DFT results

B3LYP-D4/C-PCM with no outer waters run on [Sn(C3H2O4)(OH)4]2− in water, octahedral, singlet, ligand bound by 2 carboxyl O; ligand, in any protonation state: malonate finished: smallest bond length r(Sn–O) to a ligand carboxyl group = 2.155 Å, length of the longest tin–carboxyl oxygen bond = 2.167 Å, Sn–O(hydroxo) bond length = 2.059 Å